Simulation summary

| formula | space group | case | theory | remark | result |
|---|---|---|---|---|---|
| rhombohedral LaFeO3 | - | under biaxial strain of +2.4% in the (0001) plane | GGA-PBEsol | doubtful | total energy per atom referenced to zero strain 11.30 meV/atom; mean in-plane normal stress in the tension-positive convention 6.472 GPa |
| tetragonal GaBP2 | P-4m2 | ε_[100] = -1.6%, uniaxial | DFT-LDA | - | total energy per atom referenced to zero strain 2.631 meV/atom; σ (uniaxial, tension positive) -3.384 GPa |
| rhombohedral MgSnBr6 | R-3 | under biaxial strain of -1.5% in the (0001) plane | r2SCAN+D3(BJ) | - | total energy per atom referenced to zero strain 2.059 meV/atom; mean in-plane normal stress in the tension-positive convention -0.817 GPa |
| rocksaline MgMoN2 | - | under biaxial strain of +0.8% in the (11-20) plane | GGA-PBEsol | - | total energy per atom referenced to zero strain 2.077 meV/atom; mean in-plane normal stress in the tension-positive convention 4.526 GPa |
| tetragonal ordered In0.2Al0.8Sb | I-4m2 | -2.4% (001) biaxial strain, out-of-plane dimension fixed | r2SCAN meta-GGA | - | total energy per atom referenced to zero strain 14.00 meV/atom; mean in-plane normal stress in the tension-positive convention -3.227 GPa |
| rhombohedral ordered Ga0.5Al0.5Sb | R3m | under biaxial strain of -1.2% in the (0001) plane | MS0 | - | total energy per atom referenced to zero strain 3.110 meV/atom; mean in-plane normal stress in the tension-positive convention -1.573 GPa |
| tetragonal Ti4ZrN4 | I4/m | under biaxial strain of -4.5% in the (001) plane | HSE06 hybrid DFT | - | total energy per atom referenced to zero strain 74.81 meV/atom; mean in-plane normal stress in the tension-positive convention -25.12 GPa |
| orthorhombic InAlPSb | Pmm2 | -3% (001) biaxial strain, out-of-plane dimension fixed | GGA-PBEsol | - | total energy per atom referenced to zero strain 22.70 meV/atom; mean in-plane normal stress in the tension-positive convention -4.655 GPa |
| face-centered cubic Ir | - | under uniaxial strain of +1.6% in the [110] direction, other dimensions fixed | MEAM (force field) | - | total energy per atom referenced to zero strain 7.460 meV/atom; σ (uniaxial, tension positive) 10.26 GPa |
| orthorhombic Sr2TaNO3 | Cmcm | under biaxial strain of -3.6% in the (010) plane | r2SCAN+rVV10 | - | total energy per atom referenced to zero strain 35.67 meV/atom; mean in-plane normal stress in the tension-positive convention -11.36 GPa |
| monoclinic Mg3VO4 | P2/c | under biaxial strain of -3.6% in the (100) plane | GGA-PBEsol | doubtful: two programs disagree under PBEsol | total energy per atom referenced to zero strain 28.12 meV/atom |
| rhombohedral Ca2AsPS6 | R3 | under biaxial strain of +1% in the (0001) plane | DFT-LDA | - | total energy per atom referenced to zero strain 1.344 meV/atom; mean in-plane normal stress in the tension-positive convention 0.931 GPa |
| monoclinic YScIn2N4 | P2/m | under biaxial strain of +2.4% in the (001) plane | TM | - | total energy per atom referenced to zero strain 15.99 meV/atom; mean in-plane normal stress in the tension-positive convention 8.381 GPa |
| rock-salt TiN | - | under biaxial strain of +0.5% in the (001) plane | PET-MAD-S 1.6 (machine-learned potential) | - | total energy per atom referenced to zero strain 0.889 meV/atom; mean in-plane normal stress in the tension-positive convention 2.952 GPa |
| monoclinic In3Ga3SSe5 | Cm | under biaxial strain of +1% in the (001) plane | r2SCAN+D3(BJ) | - | total energy per atom referenced to zero strain 0.939 meV/atom; mean in-plane normal stress in the tension-positive convention 0.553 GPa |
| tetragonal CdSiP2 | I-42d | ε_[100] = +0.5%, uniaxial | PET-OMAD-S (machine-learned potential) | - | total energy per atom referenced to zero strain 0.144 meV/atom; σ (uniaxial, tension positive) 0.405 GPa |
| rhombohedral Pt2Au3 | R-3m | under biaxial strain of +2% in the (0001) plane | EAM (force field) | - | total energy per atom referenced to zero strain 9.209 meV/atom; mean in-plane normal stress in the tension-positive convention 3.977 GPa |
| cubic LiCu3 | Pm-3m | [110], [001] shear strain component = +3.6% | GGA-PBEsol | - | total energy per atom referenced to zero strain 3.035 meV/atom; τ 2.461 GPa |
| rhombohedral Rb3Al2GaBi3H3 | R3 | ε_[1-100] = +3%, uniaxial | r2SCAN meta-GGA | - | total energy per atom referenced to zero strain 3.643 meV/atom; σ (uniaxial, tension positive) 1.372 GPa |
| tetragonal AlBN2 | P-4m2 | ε_[100] = -4.5%, uniaxial | PET-OMat-S (machine-learned potential) | - | total energy per atom referenced to zero strain 30.25 meV/atom; σ (uniaxial, tension positive) -27.24 GPa |
| antiperovskite Sr3SnO | Pm-3m | +1.6% uniaxial strain along [001], other dimensions held | GGA-PBEsol | - | total energy per atom referenced to zero strain 1.941 meV/atom; σ (uniaxial, tension positive) 1.436 GPa |
| hexagonal CaTe | P6_3/mmc | ε_[1-100] = +1.5%, uniaxial | DFT-LDA | - | total energy per atom referenced to zero strain 1.159 meV/atom; σ (uniaxial, tension positive) 0.839 GPa |
| orthorhombic InGa3P3As | Amm2 | ε_[001] = +1%, uniaxial | GFN1-xTB (tight binding) | - | total energy per atom referenced to zero strain 0.451 meV/atom; σ (uniaxial, tension positive) 0.632 GPa |
| trigonal Mg5ZnS2Te4 | P3m1 | under biaxial strain of +2.4% in the (0001) plane | GGA-PBEsol | - | total energy per atom referenced to zero strain 7.633 meV/atom; mean in-plane normal stress in the tension-positive convention 1.735 GPa |
| tetragonal Sc2GaN3 | I4/mmm | under biaxial strain of -1% in the (001) plane | r2SCAN meta-GGA | - | total energy per atom referenced to zero strain 3.013 meV/atom; mean in-plane normal stress in the tension-positive convention -4.060 GPa |
| Al2CO | P-4m2 | +4.5% biaxial strain in the (001) plane | GGA-PBEsol | - | total energy per atom referenced to zero strain 28.32 meV/atom; mean in-plane normal stress in the tension-positive convention 9.178 GPa |
| magnesite (MgCO3) | - | under biaxial strain of +1.5% in the (0001) plane | PET-OMat-S (machine-learned potential) | - | total energy per atom referenced to zero strain 3.777 meV/atom; mean in-plane normal stress in the tension-positive convention 3.991 GPa |
| rhombohedral Mg2Hg3Se3Te2 | R3m | under biaxial strain of -3% in the (0001) plane | HSE06 hybrid DFT | - | total energy per atom referenced to zero strain 14.37 meV/atom; mean in-plane normal stress in the tension-positive convention -2.556 GPa |
| half-Heusler NbRuSb | F-43m | -3.6% biaxial strain in the (001) plane, other dimensions held | r2SCAN meta-GGA | - | total energy per atom referenced to zero strain 73.55 meV/atom; mean in-plane normal stress in the tension-positive convention -17.89 GPa |
| stannite-type Cu2CdSiTe4 | - | under uniaxial strain of -3% in the [100] direction, other dimensions fixed | r2SCAN meta-GGA | - | total energy per atom referenced to zero strain 6.076 meV/atom; σ (uniaxial, tension positive) -2.354 GPa |
| tetragonal Cu2InAlSe4 | I-4 | +1.5% (001) biaxial strain, out-of-plane dimension fixed | SevenNet-l3i5+D3(BJ) (machine-learned potential) | - | total energy per atom referenced to zero strain 4.491 meV/atom; mean in-plane normal stress in the tension-positive convention 2.028 GPa |
| rhombohedral PdRuF6 | R-3 | under biaxial strain of +0.5% in the (0001) plane | GGA-PBEsol | - | total energy per atom referenced to zero strain 0.099 meV/atom; mean in-plane normal stress in the tension-positive convention 0.206 GPa |